compound; case; theory; remark; infrared intensity (per cell, field normal to the surface) [km/mol]
α-quartz SiO2(10-10) with 7.6 vicinal silanols per nm²; band of the umbrella of CH3 bonded to Si (3 modes per cell) at the reacting site after the step O-H* + SiMe3(NMe2) → O-SiMe3* + HNMe2, cell area 1.3 nm²; DFT-PBEsol; "not checked against measurements; the product may have lower forms"; 19